Computed values

trigonal Se, -3.6% biaxial strain in the (0001) plane, other dimensions held by MACE-MPA-0+D3(BJ) (machine-learned potential) (remark: doubtful: it relaxed to a cell whose proportions differ from the given one's by over 8%) → wavenumber of the lowest-lying optical phonon at the Brillouin zone centre (negative if imaginary) 92.52 1/cm
Rb2TeCl3I3 [R3m] by PET-OMat-S (machine-learned potential) → wavenumber of the lowest-lying optical phonon at the Brillouin zone centre (negative if imaginary) -29.36 1/cm